First-principles data

Within DFT (r2SCAN), a Cr_Al center in GaAl3P4 [P-43m] (alloy with an ordered atomic arrangement) is found to have a distance from the Cr atom to its nearest neighbour, P (charge +1) of 2.32 Å, a displacement of the Cr atom from the lattice site (charge +1) of 0.02 Å, a distance from the Cr atom to its nearest neighbour, P (charge 0) of 2.37 Å, a displacement of the Cr atom from the lattice site (charge 0) of 0.08 Å, a distance from the Cr atom to its nearest neighbour, P (charge -1) of 2.40 Å and a displacement of the Cr atom from the lattice site (charge -1) of 0.01 Å.